First-principles data

PBE0-D3(BJ)//ωB97X-D3(BJ) run on gas-phase negative ion formation via e⁻ + HfF4(C2H4) → HfF3(C2H4)⁻ + F (remark: not checked against measurements) finished: thermodynamic threshold energy at 0 K = 4.05 eV
B2GP-PLYP-D3(BJ)//ωB97X-D3(BJ) run on gas-phase dissociative ionization e⁻ + HfCl2(NEt2) → HfCl2 + NEt2⁺ (rearranged) + 2 e⁻ (remark: not checked against measurements; spin-contaminated) finished: thermodynamic threshold energy at 0 K = 9.28 eV
PBE0-D3(BJ)//ωB97X-D3(BJ) run on gas-phase ion-pair formation e⁻ + ZnHMe → ZnH⁺ + CH3⁻ + e⁻ (remark: not checked against measurements) finished: thermodynamic threshold energy at 0 K = 11.02 eV
PBE0-D3(BJ)//ωB97X-D3(BJ) run on gas-phase dissociative ionization e⁻ + Ge(OH)(Me-amd) → Ge(Me-amd)⁺ + OH + 2 e⁻, Me-amd: N,N'-dimethylacetamidinato (remark: not checked against measurements) finished: thermodynamic threshold energy at 0 K = 9.73 eV